At the DFT-PBEsol level, RuAl3 in P-3m1, trigonal (remark: doubtful) shows a mean Fermi velocity of 5.576 10⁵ m/s.

At the PBEsol+DMFT level, Ni5Ge in Cmmm, orthorhombic shows a largest lasting moment of a d shell in the paramagnet of 0.178 μB, a largest instantaneous moment of a d shell of 1.021 μB and a mass enhancement of the quasiparticles of 1.752.

At the DFT-r2SCAN level, K2LiIrCl6 in I4/m, tetragonal (constrained to the Rb2LiIrCl6 lattice) (remark: without LO-TO splitting) shows a top optical phonon of 325 cm-1.

According to DFT-r2SCAN, Fr2Cu2TiTe4 in C222 has an energy of formation of -0.84 eV/atom.

At the PET-OMAD-S (machine-learned potential) level, Cu2InScO4 in P2/m shows a shear modulus (Hill average) of 39.31 GPa, a Young's modulus (Hill average) of 107.7 GPa, a Poisson's ratio (Hill average) of 0.370, a longitudinal speed of sound in a polycrystal of 5.861 km/s, a transverse speed of sound in a polycrystal of 2.663 km/s and an elastic Debye temperature of 378.8 K.

According to DFT-r2SCAN, Pd2CuSn in I4/mmm has a density of states within about 0.2 eV of the Fermi level of 0.431 states/eV per atom and a mean Fermi velocity of 7.326 10⁵ m/s.

At the DFT-PBEsol level, RbTaSICl3 in P1 shows a static permittivity of 7.7.

According to DFT-PBEsol, Al6NP5 in Pmm2, orthorhombic (remark: doubtful: the gap is so narrow that the bands may be inverted) has a hole mass (harmonic mean over directions) of 0.417 m_e.